Simulation summary

monoclinic P21/c phase of HfO2 with 6.25% of its cations replaced by Al, one adjacent cation plane after another along the c axis of the polar phase, and 1.56% of its O atoms removed for charge neutrality, stress-free, Hf30Al2O63 cell
functional: DFT (PBEsol)
εr^S (static, mean): 18.6
lowest principal clamped static permittivity ε^S: 15.7
intermediate principal low-frequency dielectric constant at constant strain, ionic plus electronic: 19.2
maximum principal value of the clamped static dielectric tensor (constant strain): 20.8

Ba2HfO4 in the Ruddlesden-Popper structure, (001) film at 0% biaxial strain, space group I4/mmm, the ideal Ruddlesden-Popper cell's axes a ≤ b, single domain at 0 K and fixed strain
functional: DFT-LDA
remark: not checked against measurements
⟨εs⟩: 33.1
through-thickness static relative permittivity: 18.8
static dielectric tensor component εaa: 40.3
static dielectric constant along b: 40.3
static relative permittivity along the c axis: 18.8

polar orthorhombic (Pca21) HfO2 with 6.25% Ce on the cation sites, the dopants filling adjacent cation planes in turn, normal to the b axis, stress-free, Hf30Ce2O64 cell
functional: HSE06 hybrid DFT
εr^S (static, mean): 22.0
εa at fixed strain (static, long axis): 19.3
low-frequency dielectric constant along [010], clamped cell: 23.6
low-frequency dielectric constant along [001], the polar axis, at constant strain: 23.2

rutile TiO2 with 2 Al for Ti and 1 O vacancy in 16 formula units, lowest arrangement found, (101) film at -2% biaxial strain, space group P1, the ideal rutile cell's axes, single domain at 0 K and fixed strain
functional: DFT (PBEsol)
remark: the same calculation in r2SCAN+rVV10 missed its lab check; the rutile cell can't hold a distortion that may lower it; a very soft mode makes the permittivity uncertain normal to the film; functionals disagree over twofold along one direction; for one orientation of the dopants; the cell is polar, so this may be a frozen ferroelectric's response; undoped rutile TiO2 comes out much too soft
⟨εs⟩: 313
through-thickness static relative permittivity: 660
static dielectric tensor component εaa: 106
static dielectric constant along b: 91.0
static relative permittivity along the c axis: 740

polar orthorhombic (Pca21) Hf0.5Zr0.5O2 with La on 6.25% of the cation sites and compensating vacancies on 1.56% of the O sites, (111) film at +1% biaxial strain, one quasi-random Hf15Zr15La2O63 cell
functional: r2SCAN+rVV10
remark: not checked against measurements
εr^S (static, mean): 25.2
out-of-plane static relative permittivity of the film, strain-clamped: 24.5
mean electronic dielectric constant: 4.85
εa at fixed strain (static, long axis): 21.7
low-frequency dielectric constant along [010], clamped cell: 26.1
low-frequency dielectric constant along [001], the polar axis, at constant strain: 27.9

polar orthorhombic (Pca21) HfO2 with Sn on 6.25% of the cation sites, (111) film at +2% biaxial strain, one quasi-random Hf30Sn2O64 cell
functional: r2SCAN+rVV10
remark: not checked against measurements
εr^S (static, mean): 23.2
out-of-plane static relative permittivity of the film, strain-clamped: 21.2
mean electronic dielectric constant: 4.70
εa at fixed strain (static, long axis): 19.1
low-frequency dielectric constant along [010], clamped cell: 25.0
low-frequency dielectric constant along [001], the polar axis, at constant strain: 25.3

zirconium-doped tetragonal HfO2 (P42/nmc) at 75% cation substitution, dopants stacked in consecutive adjacent cation planes normal to the polar structure's b axis, stress-free, Zr24Hf8O64 cell
functional: HSE06 hybrid DFT
remark: the same calculation in r2SCAN+rVV10 missed its lab check
εr^S (static, mean): 57.1
lowest principal clamped static permittivity ε^S: 18.1
intermediate principal low-frequency dielectric constant at constant strain, ionic plus electronic: 75.8
maximum principal value of the clamped static dielectric tensor (constant strain): 77.4

polar orthorhombic (Pca21) ZrO2 with Ba on 3.12% of the cation sites and compensating vacancies on 1.56% of the O sites, (111) film at +3% biaxial strain, one quasi-random Zr31BaO63 cell
functional: DFT-LDA
remark: not checked against measurements
εr^S (static, mean): 30.0
out-of-plane static relative permittivity of the film, strain-clamped: 29.1
mean electronic dielectric constant: 5.44
εa at fixed strain (static, long axis): 23.8
low-frequency dielectric constant along [010], clamped cell: 31.0
low-frequency dielectric constant along [001], the polar axis, at constant strain: 35.3

perovskite SrSnO3, (111) film at -2% biaxial strain, space group P21/c, pseudocubic axes a ≤ b ≤ c, single domain at 0 K and fixed strain
functional: r2SCAN+rVV10 with PBEsol's Born charges and ε∞
remark: not checked against measurements
⟨εs⟩: 14.6
through-thickness static relative permittivity: 15.9
static dielectric tensor component εaa: 14.6
static dielectric constant along b: 14.6
static relative permittivity along the c axis: 14.6

TiO2 anatase, (112) film at +2% biaxial strain, space group C2/c, the ideal anatase cell's axes a ≤ b, single domain at 0 K and fixed strain
functional: DFT (PBEsol)
remark: the same calculation in r2SCAN+rVV10 missed its lab check
⟨εs⟩: 57.9
through-thickness static relative permittivity: 53.0
static dielectric tensor component εaa: 71.1
static dielectric constant along b: 71.1
static relative permittivity along the c axis: 31.5

tetragonal P42/nmc Hf0.5Zr0.5O2 with Er substituting 6.25% of the cation sites and charge-compensating vacancies on 1.56% of the O sites, clamped to the polar phase's (111) plane at +2% biaxial strain, in its own lowest orientation, one quasi-random Hf15Zr15Er2O63 cell
functional: DFT (PBEsol)
remark: the same calculation in r2SCAN+rVV10 missed its lab check; the tetragonal cell is distorted, and is tetragonal only on average; functionals disagree widely
εr^S (static, mean): 36.8
static permittivity normal to the film at fixed strain, with its fourfold axis at about 55° to the film's normal: 28.3
lowest principal clamped static permittivity ε^S: 21.1
intermediate principal low-frequency dielectric constant at constant strain, ionic plus electronic: 33.8
maximum principal value of the clamped static dielectric tensor (constant strain): 55.6

perovskite SrTiO3, (111) film clamped to the lattice of SrIrO3, space group Cc, pseudocubic axes a ≤ b ≤ c, single domain at 0 K and fixed strain
functional: DFT (PBEsol)
remark: the same calculation in r2SCAN+rVV10 missed its lab check; functionals disagree over twofold along one direction; functionals disagree on how polar it is; the cell is polar, so this may be a frozen ferroelectric's response; its symmetry isn't settled; omits the quantum motion that keeps real SrTiO3 non-polar
⟨εs⟩: 239
through-thickness static relative permittivity: 159
static dielectric tensor component εaa: 149
static dielectric constant along b: 284
static relative permittivity along the c axis: 284

tetragonal (P42/nmc) HfO2 with Sr on 6.25% of the cation sites and compensating vacancies on 3.12% of the O sites, with the dopants filling adjacent cation planes in turn, normal to the polar phase's c axis, stress-free, Hf30Sr2O62 cell
functional: r2SCAN+rVV10
remark: this method missed its lab check; the tetragonal cell is distorted, and is tetragonal only on average
εr^S (static, mean): 29.1
lowest principal clamped static permittivity ε^S: 25.4
intermediate principal low-frequency dielectric constant at constant strain, ionic plus electronic: 28.6
maximum principal value of the clamped static dielectric tensor (constant strain): 33.2

polar orthorhombic (Pca21) HfO2 with Ba on 3.12% of the cation sites and compensating vacancies on 1.56% of the O sites, (001) film at -3% biaxial strain, one quasi-random Hf31BaO63 cell
functional: r2SCAN meta-GGA
remark: not checked against measurements
εr^S (static, mean): 19.8
out-of-plane static relative permittivity of the film, strain-clamped: 21.9
mean electronic dielectric constant: 4.72
εa at fixed strain (static, long axis): 17.7
low-frequency dielectric constant along [010], clamped cell: 19.9
low-frequency dielectric constant along [001], the polar axis, at constant strain: 21.9

tetragonal P42/nmc ZrO2 with Nd substituting 6.25% of the cation sites and charge-compensating vacancies on 1.56% of the O sites, stress-free, one quasi-random Zr30Nd2O63 cell
functional: DFT (PBEsol)
remark: the same calculation in r2SCAN+rVV10 missed its lab check; the cell is held, and may deform if free
εr^S (static, mean): 46.2
lowest principal clamped static permittivity ε^S: 26.2
intermediate principal low-frequency dielectric constant at constant strain, ionic plus electronic: 49.5
maximum principal value of the clamped static dielectric tensor (constant strain): 62.8

monoclinic (P21/c) HfO2 with La on 12.5% of the cation sites and compensating vacancies on 3.12% of the O sites, with the dopants clustered on neighbouring sites, stress-free, Hf28La4O62 cell
functional: HSE06 hybrid DFT
remark: the monoclinic phase is strongly distorted
εr^S (static, mean): 20.2
lowest principal clamped static permittivity ε^S: 17.3
intermediate principal low-frequency dielectric constant at constant strain, ionic plus electronic: 20.5
maximum principal value of the clamped static dielectric tensor (constant strain): 22.9